Task: estimate the RPBE result for Zr diffusion along the Σ7 (21-30)[0001] symmetric tilt grain boundary in hcp Ru (remark: the same calculation in r2SCAN missed its lab check).
Answer: Q ∥ [0001] (incl. any defect formation) 3.67 eV and Q ∥ [4-510] (incl. any defect formation) 4.73 eV

Task: estimate the PBEsol result for grain boundary diffusion of Ga along the Σ5 (310)[001] symmetric tilt grain boundary in fcc Cu (remark: the same calculation in r2SCAN missed its lab check).
Answer: Q ∥ [001] (incl. any defect formation) 0.77 eV, Q ∥ [1-30] (incl. any defect formation) 1.03 eV, activation energy in the easiest direction minus the bulk value -1.20 eV and activation energy in the easiest direction minus the bulk value, plus the segregation energy -1.41 eV

Task: estimate the PBEsol result for GB diffusion of Mg in fcc Rh, Σ9 (221)[1-10] symmetric tilt boundary (remark: the same calculation in r2SCAN missed its lab check).
Answer: Q ∥ [1-10] (incl. any defect formation) 2.14 eV, Q ∥ [11-4] (incl. any defect formation) 2.69 eV, activation energy in the easiest direction minus the bulk value -1.78 eV and activation energy in the easiest direction minus the bulk value, plus the segregation energy -1.95 eV

Q: What does r²SCAN+rVV10 give for diffusion of hydrogen in bulk iridium (remark: the same calculation in r2SCAN missed its lab check)?
A: The Q (formation + migration) is 0.33 eV.

Task: estimate the r2SCAN result for Sn diffusion along the Σ3 (111)[1-10] symmetric tilt grain boundary in bcc Mo (remark: this method missed its lab check).
Answer: Q ∥ [1-10] (incl. any defect formation) 2.08 eV, Q ∥ [11-2] (incl. any defect formation) 2.08 eV, activation energy in the easiest direction minus the bulk value -2.08 eV and activation energy in the easiest direction minus the bulk value, plus the segregation energy -3.19 eV